DFT results

AlBN₂ (R3m), shear strain of +0.75% between the [1-100] and [0001] directions / DFT (PBEsol) / calculated minimum vertical band gap: 3.644 eV